First-principles data

r2SCAN+U+rVV10 gives Tl2MnCl3F (space group Immm) a mean atomic volume of 24.4 Å³ per atom.
r²SCAN predicts that O5 Pa1 Ti1 Tl1 (space group C2/c, monoclinic) has an electron effective mass me* at 3° to [101] of 20 mₑ and an electron effective mass me* at 2° to [10−1] of 32 mₑ.
r²SCAN gives Cr1 Cs2 H6 Li1 (space group P-3m1, trigonal) a Cs 5p orbital occupancy per atom of 6.0, a DOS-weighted average of E − E_VBM over occupied Cs 5p states of -7.73 eV, a Cr 3d orbital occupancy per atom of 4.9, a DOS-weighted average of E − E_VBM over occupied Cr 3d states of -0.69 eV, a H 1s orbital occupancy per atom of 1.4 and a DOS-weighted average of E − E_VBM over occupied H 1s states of -1.61 eV.
r²SCAN gives Au2 Ba6 O1 (space group P21/c, monoclinic) an average Bader charge of Ba of 0.89 e, an average Bader charge of Au of -1.92 e and an average Bader charge of O of -1.50 e.
r2SCAN+rVV10 gives Bi5 S7 (space group C2/m, monoclinic) a stiffness matrix element C44 of 9.7 GPa, a stiffness matrix element C55 of 15.6 GPa, a stiffness matrix element C66 of 21.0 GPa, a stiffness matrix element C15 of 1.0 GPa, a stiffness matrix element C25 of -3.2 GPa and a stiffness matrix element C35 of -1.1 GPa.
r²SCAN predicts that Al2 Ca1 Pd4 Y1 (space group P-6m2, hexagonal) has a reflectance (λ = 450 nm) of 39 %, a reflectance (λ = 550 nm) of 51 %, a reflectance (λ = 633 nm) of 70 % and a reflectance (λ = 650 nm) of 71 %.
r2SCAN+rVV10 shifted to the HSE06 gap gives RbCaSbCl6 (space group P312) an ordinary index no at 589 nm (E ⊥ c) of 1.87 and a nc(589 nm) of 1.85.
r2SCAN+rVV10 shifted to the HSE06 gap predicts that Cl5 Cs1 Rb2 Sr1 (space group Immm, orthorhombic) has a long-wavelength refractive index of 1.56, an electronic dielectric constant of 2.44, an index of refraction n for 589 nm light of 1.58, a long-wavelength Δn of 0.012, a refractive-index anisotropy at 589 nm of 0.013 and a constringence of 48.
r2SCAN+U gives Co1 Cr1 O6 Pa1 (space group P-1, triclinic) a valence-band effective DOS at room temperature of 2.3e+20 per cm³, an energy separation to the next valence band of the same spin of 0.02 eV and a splitting between the highest spin-up and highest spin-down valence states of 0.16 eV.
r²SCAN predicts that ScHfRhCu (space group F-43m) has a stiffness matrix element C11 of 194 GPa, a stiffness matrix element C12 of 118 GPa and a stiffness matrix element C44 of 55.6 GPa.
r²SCAN gives M'-HoTaO4 a bulk modulus B of 164 GPa.
r²SCAN predicts that Al1 Ga3 La2 Ni4 (space group P-4m2, tetragonal) has an absorptive part of the interband relative permittivity at 3 eV of 9.7 and an absorptive part of the interband relative permittivity at 5 eV of 7.1.
r²SCAN predicts that Ga2 Ni3 Pt4 (space group C2/m, monoclinic) has a bulk resistivity times mean free path along the axis where the product is largest of 14.7 ×10⁻¹⁶ Ω m² and a degree of spin polarization of the current of 58 %.
r²SCAN gives Al5 V2 (space group P4/mbm, tetragonal) a G of 81.5 GPa, a Young modulus of 194 GPa, a Poisson ratio of 0.19, a density of 3.50 g/cc, a bulk modulus −V(∂P/∂V) of 104 GPa and a universal anisotropy index A^U of 0.12.
r2SCAN shifted to the HSE06 gap predicts that La1 Mg3 P3 (space group P63/mmc, hexagonal) has a calculated offset of the absorption onset above the band gap of 0.63 eV, a direct absorption onset at α = 10 μm⁻¹ of 2.43 eV, a direct-transition absorption coefficient α(589 nm) of 1.7 per μm and an ideal solar cell efficiency for a 0.5 μm thick absorber with direct absorption only of 14.5 %.
r²SCAN gives As4 Ca3 Pd4 (space group Pmmm, orthorhombic) a reflectance (λ = 450 nm) of 38 %, a reflectance (λ = 550 nm) of 38 %, a reflectance (λ = 633 nm) of 39 % and a reflectance (λ = 650 nm) of 40 %.
r²SCAN gives Ge2 Ni1 Y3 Zn3 (space group P-62m, hexagonal) a Ge 4s orbital occupancy per atom of 1.4, a centroid of the occupied Ge 4s PDOS (EF = 0) of -8.73 eV, a Ge 4p orbital occupancy per atom of 3.5 and a centroid of the occupied Ge 4p PDOS (EF = 0) of -2.45 eV.
HSE predicts that C4H8AgBF4S2 (space group P-1, triclinic) has a calculated minimum direct band gap of 4.05 eV and a calculated band gap with SOC of 4.04 eV.
r²SCAN gives Ca1 O4 Pd2 (space group I41/a, tetragonal) an average QTAIM atomic volume of Ca of 11.3 Å^3, an average QTAIM atomic volume of Pd of 13.2 Å^3 and an average QTAIM atomic volume of O of 11.8 Å^3.
r²SCAN predicts that Co1 Cu1 Pd2 (space group P4/mmm, tetragonal) has a relative change in magnetic moment per unit volumetric strain, (dM/M)/(dV/V) of 0.08 and a bulk modulus −V(∂P/∂V) of 175 GPa.
r2SCAN+rVV10 predicts that AsS2 (space group P-1) has a bulk modulus B of 16 GPa.
r²SCAN gives Ge3 Rh4 Sc1 Y2 (space group P-4m2, tetragonal) a wavelength of the reflectance dip of 700 nm and a R_min at the reflectivity dip of 45 %.
r²SCAN predicts that Al5 La2 Zn3 (space group Ibam, orthorhombic) has an absorptive part of the interband relative permittivity at 0.5 eV of 49, an absorptive part of the interband relative permittivity at 0.75 eV of 43, an absorptive part of the interband relative permittivity at 1 eV of 41, an absorptive part of the interband relative permittivity at 1.25 eV of 35, an absorptive part of the interband relative permittivity at 1.5 eV of 29 and an absorptive part of the interband relative permittivity at 2 eV of 28.
r2SCAN+U predicts that F12 Mg3 Mn1 Tl4 (space group Im-3m, cubic) has a magnetization M of 0.25 μ_B/atom.